Simulation summary

crystal  symmetry  case  method  remark  calculated direct band gap [eV]
TaVO$_5$  P2$_1$/m, monoclinic  -1.5% equibiaxial strain in (010)  r2SCAN  -  1.954
ordered Hg$_{0.5}$Zn$_{0.5}$Te  P$\bar{4}$m2, tetragonal  -4.5% [001] uniaxial strain, lateral dimensions fixed  PBE  doubtful  0.239
Bi$_2$SbAsSe$_3$Te$_3$  -  2D slab, biaxial strain ε$_∥$ = +2%  HSE06  -  1.302
ordered Ga$_{0.5}$Al$_{0.5}$N  P3m1, trigonal  ε$_{biax}$ = +2.4% in the (0001) plane, all other strains zero  HSE06@PBE  -  3.536
LaLuAl$_2$O$_6$  P$\bar{3}$m1, trigonal  -  revPBE  -  3.689
ordered HfS$_{0.5}$Se$_{1.5}$  -  2D slab, biaxial strain ε$_∥$ = +1.5%  HSE06@PBE  -  1.774
YAlBN$_3$  P3m1, trigonal  -  rSCAN  -  2.356
K$_5$AuAs$_2$  P6$_3$/mmc, hexagonal  +1.6% equibiaxial strain in (10$\bar{1}$0)  PBEsol  -  0.332